Simulation summary

ωB97M-V//r²SCAN+rVV10 run on SiH3(NEt2) adsorbed on α-cristobalite SiO2(101) with 4.9 single silanols per nm², adsorbed without dissociation, 0.61/nm² (remark: the same calculation in r2SCAN+rVV10 missed its lab check) finished: adsorption energy, defined as E(adsorbate/surface) − E(surface) − E(free adsorbate) = -0.82 eV
RPBE-D3//r²SCAN+rVV10 run on Al(NMe2)3 adsorbed on fluorinated monoclinic HfO2(-111), with 18.3 F per nm², adsorbed without dissociation, 0.76/nm² (remark: not checked against measurements; counts from the monomer, though the vapour can be largely dimers; the surface is metastable, as it has a lower form; a bond of the surface opens) finished: adsorption energy, defined as E(adsorbate/surface) − E(surface) − E(free adsorbate) = -1.36 eV
optB88-vdW//rev-vdW-DF2 run on CH3 adsorbed on Al/Ni-terminated NiAl(110) precovered with 5.3 CH3 per nm², cell cross-section 0.94 nm^2 (remark: the same calculation in rev-vdW-DF2 missed its lab check on clean surfaces) finished: energy of adsorption (negative = exothermic) = -1.70 eV, shift in adsorption energy vs. the clean surface (positive if weaker) = -0.11 eV
RPBE-D3//r²SCAN+rVV10 run on WF6 on the pristine bixbyite Y2O3 (111) surface, adsorbed without dissociation, 0.52/nm² (remark: not checked against measurements) finished: adsorption energy, defined as E(adsorbate/surface) − E(surface) − E(free adsorbate) = -2.38 eV